CdFe$_{2}$Se$_{4}$ (cadmium iron selenide) in I$\bar{4}$ | r2SCAN | max. atomic moment: 3.47 μB | magnetic polarization J: 0.00 T | E(lowest non-FM order) − E(FM): -467.4 meV per magnetic atom
TlInCr2O8 in C2/m | r2SCAN | average volume per atom: 16.5 A^3/atom